Within SOGGA, C16H12N8Se2 (P-1) (P = 3 GPa) (remark: doubtful) is found to have a CBM effective mass of 4.73 m_e.
AgMn2GaSe4 (I-42m) was studied in r2SCAN (remark: not the ground state), where its magnetic moment per atom equals 1.25 μB per atom.
Within SevenNet-l3i5 (machine-learned potential), BaScCuSe3 (Cmcm) (+1.5% uniaxial strain parallel to [100]) is found to have a V/N of 24.7 Å^3/atom.
Ba5In (P4/mmm) was studied in optPBE-vdW, where its V/N equals 54.2 Å^3/atom.
Within RPA@PBEsol, NbV3CN3 (P3m1) (remark: doubtful: it includes the strain energy of another functional's geometry) is found to have an E_f of -0.83 eV atom⁻¹.
Pb3Zn4S7 (Cm) was studied in SG4, where its hole conductivity effective mass (directional harmonic mean) equals 1.102 m_e.
Within PBEsol, Hf3Mn2Pd (P4/mmm) (-2% (110) biaxial strain) is found to have an electronic density of states near the Fermi level (within about 0.2 eV) of 0.537 states/eV per atom, a total energy per atom referenced to zero strain of 11.39 meV atom⁻¹ and a half-trace of the in-plane stress tensor (compression negative) of -5.726 GPa.
Within PBEsol, AgCu2Al (Pm) (+1.2% uniaxial strain along [010]) is found to have an electronic density of states near the Fermi level (within about 0.2 eV) of 0.281 states/eV per atom and a tension-positive uniaxial stress of 0.832 GPa.